First-principles data

| Formula | Space group | Functional | Result |
|---|---|---|---|
| Ca$_{12}$Ag$_{11}$PdAl$_{18}$ | No. 8 | DFT (r2SCAN) | unit-cell parameter a 13.30 Å; unit-cell parameter b 13.32 Å; c-axis lattice parameter 10.62 Å |
| InAl$_3$P$_2$Sb$_2$ | No. 156 | SevenNet-l3i5 (machine-learned potential) | enthalpy of formation -0.26 eV per atom |